First-principles data

- BiAu2AgO (#1): r2SCAN+rVV10 formation energy -0.43 eV per atom
- Zn3Cu2O4 (#164): DFT (r2SCAN) (remark: the magnetic order is undecided) largest site-resolved magnetic moment 0.10 μ_B, saturation magnetization 0.03 T, magnitude of the spin polarisation of the Fermi-level density of states 82 %
- Zn3TiO5 (Pca21): DFT (r2SCAN) calculated smallest direct band-gap energy E_g,dir 2.56 eV
- Pr2PdGeRu2O12 (#149): r2SCAN+rVV10 formation energy -1.91 eV per atom
- Fe4YSi2 (#58): DFT (PBEsol) shear modulus μ 84 GPa, Young's modulus (Y) 215 GPa
- MoB2O6 (#5): DFT (r2SCAN) K_0 25 GPa
- Co3In2P4 (Pmc21): r2SCAN+rVV10 ρ_calc 6.43 g cm⁻³, formation energy with respect to competing phases 181 meV/atom, E_coh 4.08 eV per atom, DOS(E_F) 0.39 per eV per atom
- Cr4AlLiS8 (#216): DFT (r2SCAN) cell volume per atom 17.9 Å³ per atom